DFT results

Formula & Symmetry & System & Functional & Work function [eV] \\
\hline
BaCoSi2 & - & (100) film, about 10 Å thick (on the ordered crystal's own axes), with Ca for the outermost Ba & DFT (PBEsol) & 3.88 \\
Au$_4$Ba$_3$Cu$_2$ (010) surface & C2/m, no. 12 & film 4.6 angstroms in thickness & HSE06 hybrid DFT & 3.23 \\
Co7Ga3 & C2/m & (010) surface, 6.0 Å film & DFT (PBEsol) & 4.96 \\
SrAuZn2Sn & I4mm & (100) surface, 6.7 Å film & r2SCAN meta-GGA & 3.75 \\